Q: What does harmonic transition-state theory on RPBE//rev-vdW-DF2 give for *CH3CH2CH3 → *CH3CH2CH2 + *H over Ir(211) (remark: the reactant is unbound in this method, so this means little)?
A: The log10 k_f(200 °C) in s⁻¹ is 8.5, the log10 k_f(300 °C) in s⁻¹ is 9.1 and the log10 k_f(400 °C) in s⁻¹ is 9.6.

Task: estimate the transition-state theory on HSE06-D3(BJ)//r2SCAN+rVV10 result for triethylaluminium adsorbed on a full inhibitor layer of (dimethylamino)trimethylsilane (bound by SiMe3(NMe2) + H* → SiC3H9* + C2H7N; 0.7 per nm²) on methyl-terminated amorphous SiO2 with residual OH (2.8 Si-CH3 and 1.4 OH per nm²), a model of SiOCH (supercell area 1.45 nm², p_gas = 10 Pa) (remark: not checked against measurements; one patch of a glass that a learned potential made; the slab may have a lower form; with estimated vibrations).
Answer: log10 θ_mol,eq (fractional, non-reactive) at 250 °C -7.7

Q: What does LC-ωPBE-D3(BJ)/SMD//B3LYP-D4 give for aqueous Si–O hydrolysis (cluster: SiF3-OSi(OH)3, model for: SiO2, reagent: H2O, assisting species: H3PO4) (associative attack at 1 molar etchant, with 3 more water molecules included explicitly) (remark: this method missed its lab check; in ωB97M-V/SMD it lies below a neighboring minimum, so is no barrier from that side)?
A: The Gibbs free energy of TS3 (2 H transfers) relative to the separated reactants at 25 °C is 14.7 kJ/mol.

Task: estimate the rev-vdW-DF2 result for the reaction CH3N(CH2)NH2* → CH3N(CH)NH2* + H* on Co(0001) (remark: this method missed its lab check).
Answer: E_a from the adsorbed reactant 0.51 eV

Q: What does HSE06 give for Mo_W–V_Se complex in free-standing monolayer 2H-WSe2 (remark: such values missed their lab check)?
A: The transition level ε(1−/0) measured from the VBM is 1.48 eV, the transition level ε(1−/0) measured down from the CBM is 0.59 eV and the ε(0/-1) vs. vacuum is -3.99 eV.

Task: estimate the r2SCAN+rVV10 result for Nb(NMe2)5 adsorbed on hydroxylated α-Al2O3(0001), with 15.3 bridging OH per nm² (adsorbed without dissociation, 0.73/nm²) (remark: not checked against measurements).
Answer: E_ads (negative for stable adsorption) -0.90 eV

Task: estimate the HSE06 result for Nb on Ga's site in zinc-blende GaAs (space group F-43m).
Answer: highest stable charge state 1 e and minimum stable charge state 0.00 e

Task: estimate the r2SCAN+rVV10 result for the reaction SiHCl3(g) → SiHCl2* + Cl* (dissociative adsorption; SiHCl2 goes to the C atom and Cl to the Si atom) at the two atoms of one dimer (bare Si and bare C) on H/Si(001)-(2×1), H-covered everywhere but the reaction site (2.36 nm² supercell).
Answer: interatomic distance of the newly created Si-C bond in the reaction product 1.86 Å and interatomic distance of the newly created Cl-Si bond in the reaction product 2.10 Å

Q: What does ωB97M-V//ωB97X-D3(BJ) give for the gas-phase dissociation As(OEt)⁻ → As⁻ + OEt (remark: not checked against measurements; a structure keeps a stray imaginary mode)?
A: The dissociation energy at 0 K is 2.77 eV.

Q: What does harmonic transition-state theory on r2SCAN+rVV10//rev-vdW-DF2 give for the reaction C2H2* → 2 CH* on Rh(111) precovered with 3.0 CHC per nm² (1.01 nm² cell) (remark: the same calculation in rev-vdW-DF2 missed its lab check on clean surfaces' barriers; the slab's lower magnetic state isn't used)?
A: The log10 k_f(200 °C) in s⁻¹ is 4.0, the log10 k_f(300 °C) in s⁻¹ is 5.5, the log10 k_f(400 °C) in s⁻¹ is 6.6 and the log10 of the reverse rate constant in s⁻¹ at 300 °C, per site at unit coverages is 2.5.

Task: estimate the LDA result for La-doped rocksalt Al0.75Sc0.25N with 4.17% of the cation sites substituted (fully relaxed, single Al34Sc12La2N48 SQS) (remark: the same calculation in HSE06 missed its lab check).
Answer: theoretical VBM–CBM gap (counting any defect levels) 0.98 eV

Q: What does optB88-vdW//rev-vdW-DF2 give for the reaction RuOF4* + Zn* → RuOF3* + ZnF* on the Ru(0001) surface (remark: the same calculation in rev-vdW-DF2 missed its lab check; the saddle is only one stage's, and another may be higher; DFT didn't follow the whole path; the top lies below the separated reactants or products)?
A: The activation energy relative to the separately adsorbed reactants is -0.05 eV.

Q: What does LDA on r2SCAN+rVV10 geometries give for the 4-cation-layer rutile (P42/mnm) TiO2(110) slab in vacuum (2×1 in-plane cell, uptake of 1 H2O per face per 38 Å²) (remark: not checked against measurements; these methods wrongly put other TiO2 phases below rutile)?
A: The 0 K formation energy E_f relative to bulk rutile (P42/mnm) and H2O(g) is 80.7 meV per cation.

Q: What does PBEsol (partly with r2SCAN force constants) + T-matrix and Boltzmann transport give for Fe on Si's site in β-Si3N4 (space group P63/m) (charge -1, 5 unpaired electrons, no free-carrier scattering, 1e20 defects/cm³, averaged over directions) (remark: the same calculation in r2SCAN missed its lab check on dopants that give free carriers; the defect's scattering is probably a little low; leaves out scattering by the defect's spin or reorientation; this method makes the pure crystal's conductivity far too high)?
A: The κ_lat at 300 K with boundary scattering (L = 20 nm) is 16.4 W/m·K, the κ_lat at 300 K with boundary scattering (L = 100 nm) is 30.3 W/m·K and the κ_lat at 300 K with boundary scattering (L = 1000 nm) is 51.9 W/m·K.

Q: What does r2SCAN+rVV10 give for the reaction Hf(NMe2)4 → C8H23HfN4* + H* (by C-H scission; Hf(NMe2)4 = tetrakis(dimethylamido)hafnium) at a full inhibitor layer of methanesulfonic acid (bound by MeSO3H → CH3SO3* + ½ H2; 6.1 per nm²) on bare W(110) slab (surface cell area 1.48 nm²) (remark: not checked against measurements; a product has no bond to the surface, and might desorb; includes a rearrangement of the surface; the inhibitors move aside, over an unknown barrier)?
A: The final-state energy with products adsorbed, relative to reactants at infinite separation is -0.36 eV.

Q: What does r2SCAN molecular dynamics give for one impact of a neutral 25 eV Cl atom on bare Mo(110) (incident along the normal, on a line that passes 0.87 Å from Mo at the top and 0.84 Å from Mo 2.1 Å below the top, slab at 0 K, depths below the host's highest atom, negative above it) (remark: one trajectory, not a mean)?
A: The potential energy gain after 0.7 fs is -2.13 eV, the potential energy gain after 5.9 fs is -3.19 eV, the potential energy gain after 10.9 fs is -3.83 eV, the potential energy gain after 16.1 fs is 1.45 eV, the potential energy gain after 20.6 fs is 11.38 eV and the potential energy gain after 24.3 fs is 5.34 eV.